Calculated properties

Crystal & System & Theory & Ground-state QTAIM charge of Ta [e] & Ta Bader charge (core-hole state, incl. hole charge) [e] & Local spin moment ms(Ta) in the ground state [μ_B] & Local spin magnetic moment on Ta in the core-hole state [μ_B] & Increase in the adsorbate's Bader electron population with the core hole (an overestimate of the charge transfer) \\
\hline
bare Co(0001) & Ta atom (bonded to 5 Cl, and to 3 Co of the surface) of intact adsorbed TaCl5, coverage 1.19 per nm² & r2SCAN on r2SCAN+rVV10 geometries & 1.98 & 1.48 & -0.55 & -1.43 & 1.26 \\